Au₂LaSr [P4/mmm, No. 123] | DFT (r2SCAN) | density of states at the Fermi level with spin-orbit coupling 0.77 per eV per atom
Nb₂MnTe₄ [C2/m, No. 12] | DFT (r2SCAN) | density of states at the Fermi level with spin-orbit coupling 0.32 per eV per atom
Bi₄Y₃Ca [P2/c, No. 13] | r²SCAN+rVV10 | density of states at the Fermi level with spin-orbit coupling 0.31 per eV per atom
Zn₂AuAg₈ [C2/m, No. 12] | DFT (r2SCAN) | density of states at the Fermi level with spin-orbit coupling 0.25 per eV per atom
AlFe₈Hf₃ [R3m, No. 160] | DFT (r2SCAN) | density of states at the Fermi level with spin-orbit coupling 0.44 per eV per atom | E_coh (SOC) 5.11 eV per atom
Ir₂EuSr₇O₁₂ [R32, No. 155] | DFT (r2SCAN) | density of states at the Fermi level with spin-orbit coupling 0.39 per eV per atom
Au5Sn6 [C2/m] | DFT (r2SCAN) | density of states at the Fermi level with spin-orbit coupling 0.40 per eV per atom
Mg4Pd2Au3 [C2/m] | DFT (r2SCAN) | density of states at the Fermi level with spin-orbit coupling 0.26 per eV per atom